bare Ru(0001), surface Ru atom (bonded to 9 Ru, and to C and Ru of the adsorbate; 0.1 Å above the adsorbate-free surface's top heavy atom) beside intact adsorbed RuCp2, coverage 0.99 per nm² by r²SCAN+rVV10 (remark: partly dissociated, with a bond stretched by over 18%) => shortest bond length Ru-Ru 2.65 Å, longest bond length Ru-Ru 2.76 Å, bond length Ru-C (to the adsorbate) 2.14 Å, bond length Ru-Ru (to the adsorbate) 2.62 Å
wurtzite AlN, H–Y defect pair (H_i–Y_Al), charge -1, Cs symmetry, local vibrational mode: the 2nd highest of 3 by PBEsol at r²SCAN's lattice => harmonic wavenumber 1475 cm-1
alpha-GaN, N–B defect pair (N_i–B_Ga), charge -1, Cs symmetry, local vibrational mode: the 8th highest of 10, in a phonon gap by DFT (r2SCAN) (remark: its lab check passed, but had no case like this) => isotope shift of the harmonic wavenumber (¹⁰B in place of ¹¹B at the defect's B) 10.8 cm-1
bare (100)-oriented germanium surface with asymmetric dimers in a primitive (2×2) pattern, N atom (in NH; bonded to H, and to 2 Ge of the surface) of reacted NH (inserted into a surface Ge-Ge bond), adsorption density 0.78 nm⁻² by PBEsol ΔSCF on r²SCAN+rVV10 geometries (remark: not checked against measurements; other products may be lower) => core-level N 1s binding-energy shift (relative to N bonded to 3 H in gaseous NH3) -3.56 eV
bulk diffusion of Br in fcc Rh by DFT (r2SCAN) (remark: this method missed its lab check) => energy of the substitutional Br above the most stable state of Br there 0.00 eV, energy of the pair of substitutional Br and a vacancy on Rh sites above the most stable state of Br there 0.70 eV
one N atom on free-standing monolayer h-BN with a single B vacancy whose 3 rim atoms are replaced by O by r²SCAN+rVV10 (remark: r2SCAN+rVV10 missed the one such barrier measured; the highest hop lies on one face, not in the crossing; the atom probably desorbs more easily than it passes; the top is a crossing of two spin states, not a saddle; changing places with one of the sheet's atoms may be far easier; a lower state that displaces an atom of the sheet isn't counted) => barrier to pass through the sheet from its deepest site 1.30 eV
bare (0001) β-Si3N4, surface Si atom (bonded to 3 N, and to C of the adsorbate; 0.2 Å below the adsorbate-free surface's top heavy atom; Si-N 1.71 to 1.88 Å, Si-adsorbate C 1.83 Å) beside reacted hexafluorobutadiene (split into C2F3 (on N and Si), C2F2 (on N and Si) and F (on Si)), adsorption density 0.67 nm⁻² by r²SCAN ΔSCF on r²SCAN+rVV10 geometries (remark: its lab check passed, but had no case like this; the surface is metastable, as it has a lower form; other products may be lower) => core-level Si 2p3/2 binding energy (from the vacuum level of the adsorbate-free surface, calibrated to one measured line) 107.85 eV, core-level Si 2p3/2 binding-energy shift (relative to the substrate's own line) 1.04 eV, initial-state part of the Si 2p3/2 shift (relative to the substrate's own line) 1.07 eV, final-state (screening) part of the Si 2p3/2 shift (relative to the substrate's own line) -0.03 eV
low-density amorphous InGaZnO4 (4.75 g/cm³), O atom (bonded to 2 In and 1 Zn; to 2 In and 2 Zn without the defect; 2.72 Å from the defect) at an O vacancy holding one H (charge -1; as H on metal; the missing O was bonded to 3 In; nearest metals In at 1.7 Å, In at 1.7 Å, In at 2.2 Å, Zn at 3.1 Å and Zn at 3.3 Å) by HSE06 on r²SCAN geometries (remark: such values missed their lab check; a learned potential made the glass; it may ionize in a larger cell; metals trap two of the electrons, and in HSE06 such forms are almost never as stable as charge +1) => quadrupole coupling C_Q of ¹⁷O 3.62 MHz